Calculations on an H atom (neighbours Zn at 1.83 Å (which has 4 O); nearest O at 2.16 and 2.39 Å) with the most spin in its sphere at interstitial H (charge 0; as H on metal; nearest metals Zn at 1.8 Å, Ga at 2.2 Å, Zn at 2.4 Å, Zn at 2.6 Å and Ga at 2.7 Å) in amorphous InGaZnO4 quenched at 3 K/ps with LAK on r2SCAN geometries (remark: a learned potential made the glass; this form is never the stable one in HSE06) yield an isotropic ¹H hyperfine coupling of 986 MHz, a principal ¹H hyperfine value (smallest in size) of 982 MHz, a principal ¹H hyperfine value (middle in size) of 986 MHz and a principal ¹H hyperfine value (largest in size) of 990 MHz.